Computed values

## La₂IrSi₂ (#12)
r2SCAN results
real relative permittivity (n² − k²) at 633 nm: 1.5
imaginary part of the dielectric function at 633 nm: 16